process RhI3(g) + e⁻ → RhI2⁺(g, rearranged) + I(g) + 2e⁻ by r2SCAN-D4//ωB97X-D3(BJ) (remark: not checked against measurements; includes a large, rough spin-orbit shift; a ground state's spin is unsure) => 0 K thermochemical threshold energy 10.77 eV
bcc molybdenum (110) junction with an approximately 5 Å thick melt-quenched TaN film at the interface, min. energy over 3 small samples, stack read from bottom to top, orientation relationship: close-packed rows parallel by RPBE (remark: the same calculation in r2SCAN missed its lab check; a learned potential made the glass; the film has reacted with the leads) => rigid W_sep at the weakest rigid cut 4.98 J/m^2, relaxed separation work at the cut weakest under rigid separation 3.85 J/m^2, rigid-cut work of separation, lower Mo/TaN 5.45 J/m^2, rigid W_sep at the TaN/upper Mo interface 4.98 J/m^2
C diffusion along the (10-12)[1-210] symmetric tilt grain boundary in hcp Ru by r2SCAN meta-GGA (remark: this method missed its lab check) => Q ∥ [1-210] (incl. any defect formation) 0.82 eV, Q ∥ [10-1-1] (incl. any defect formation) 2.09 eV, activation energy in the easiest direction minus the bulk value -0.64 eV, activation energy in the easiest direction minus the bulk value, plus the segregation energy -1.46 eV
amorphous InGaZnO_x (In/Ga/Zn molar ratio 3/1/1), In atom (bonded to 6 O; 3.46 Å from the defect) at an O vacancy (charge 0; the missing O was bonded to 1 In and 2 Ga; nearest metals Ga at 1.6 Å, In at 1.7 Å, Ga at 2.4 Å, Zn at 2.6 Å and In at 3.4 Å) by LAK on r2SCAN geometries (remark: such values missed their lab check, which had only other elements; a learned potential made the glass) => ¹¹⁵In quadrupolar coupling constant C_Q -211 MHz
loss of Cl⁻ from Se(SiH3)Cl on gas-phase electron attachment to leave neutral Se(SiH3) by r2SCAN-D4//ωB97X-D3(BJ) (remark: not checked against measurements) => 0 K thermochemical threshold energy -1.03 eV
orthorhombic Pca2₁ HfO2, -3% biaxially strained (001) film, homogeneous polarization reversal along the T-phase path by GGA-PBEsol (remark: the same calculation in r2SCAN+rVV10 missed its lab check; real films switch at far lower fields) => Ec,int from the path's maximum slope, forward direction 20.5 MV/cm, intrinsic coercive field for backward switching, from the steepest slope of the energy path 20.0 MV/cm
gaseous TaCl4⁻, triplet, anion of: tantalum tetrachloride by PBE0-D3(BJ)//ωB97X-D3(BJ) (remark: the singlet is spin-contaminated, so the true gap may differ much; a ground state's spin is unsure) => ΔE(triplet → singlet) excluding zero-point energy 0.15 eV
an interstitial O2 molecule in amorphous InGaZnO4 of low density (4.75 g/cm³), at a site beside a void where it rests at charge 0 as a triplet O2 molecule, with O bonded to no metal, and O bonded to no metal, Fermi level at the conduction band minimum, against O2 gas by HSE06 (relaxed in HSE06) (remark: a learned potential made the glass; not checked against measurements, and a related check on crystals missed; without dispersion; one site in one model) => defect formation energy, q = -1 -0.70 eV
bare TiN(100) slab, MoO2Cl2 adsorbed on a full inhibitor layer of hexamethyldisilazane (bound by SiMe3(NHSiMe3) → Si2C6H18N* + ½ H2; 1.7 per nm²), 1.78 nm² of surface per supercell by transition-state theory on rev-vdW-DF2//r2SCAN+rVV10 (remark: not checked against measurements; its electronic state is in doubt; with estimated vibrations) => Arrhenius activation energy of molecular desorption at 400 °C 2.94 eV, log10 of the rate coefficient for molecular desorption in s⁻¹ at 250 °C -9.3, log10 of the rate coefficient for molecular desorption in s⁻¹ at 400 °C -2.9, log10 of the rate coefficient for molecular desorption in s⁻¹ at 550 °C 1.1
amorphous In-Zn mixed oxide with a molar In-to-Zn ratio of 1:3, Zn atom (bonded to 5 O; to 4 O without the defect; 3.70 Å from the defect) at interstitial H (charge -1; as H on metal; nearest metals Zn at 1.6 Å, Zn at 1.9 Å, In at 2.7 Å, Zn at 2.9 Å and Zn at 2.9 Å) by LAK on r2SCAN geometries (remark: such values missed their lab check; a learned potential made the glass; usually not the lowest form at this charge; includes a lasting rearrangement of the glass) => ⁶⁷Zn NMR quadrupolar coupling parameter C_Q -23.9 MHz
moly disilicide in I4/mmm, Pt interstitial migration by PBEsol on r2SCAN geometries (remark: not checked against measurements; may not be converged with the cell's size) => solution energy at the highest saddle point, relative to bulk Pt 7.23 eV
PF adsorbed on the Al/Co-terminated CoAl(110) surface by RPBE//rev-vdW-DF2 (remark: the same calculation in rev-vdW-DF2 missed its lab check) => ΔEf (vs. HF(g), PH3(g), H2(g)) -1.41 eV
initially bare Al(111), after adsorbing 14.5 H per nm², removal of one surface atom as AlH(g), 0.83 nm² cell by rev-vdW-DF2//r2SCAN+rVV10 (remark: not checked against measurements; a rebuilt layer, which a real surface needn't reach; an upper bound) => ΔE_removal at the most favorable site found, with any ligands drawn from the surface 3.06 eV
pseudomorphic Zn film on Os(0001), 3-monolayer film by r2SCAN+rVV10 => vacuum level relative to the Fermi level 4.54 eV, minimum first-layer–substrate Os distance 2.68 angstrom, Bader atomic charge averaged over the first layer 0.15 e, surface-layer spin moment per atom, magnitude, from Hirshfeld analysis 0.00 Bohr magnetons
dissociation of adsorbed ZnCl2 into adsorbed ZnCl and Cl on Cu(111) by harmonic transition-state theory on rev-vdW-DF2 (remark: this method missed its lab check on barriers; the saddle is mainly another motion than the bond's breaking) => log10(kf/s⁻¹) at 200 °C 12.1, log10(kf/s⁻¹) at 300 °C 12.1, log10(kf/s⁻¹) at 400 °C 12.2, log10(k_rev/s⁻¹) at 300 °C, per site at unit coverages 9.5, log10 γ at 300 °C, γ = reaction probability per gas-surface collision 0.0
(2×1) reconstruction of clean Si(001), band of the antisymmetric Si-H stretch of SiH3 bonded to Si (2 modes per cell) at the reacting site after the step SiH4(g) → SiH3* + H* (at the two atoms of one dimer (bare Si and bare Si)), computational cell 2.4 nm² in area by rev-vdW-DF2 (remark: the product may have lower forms) => intensity-weighted mean harmonic frequency 2139 cm⁻¹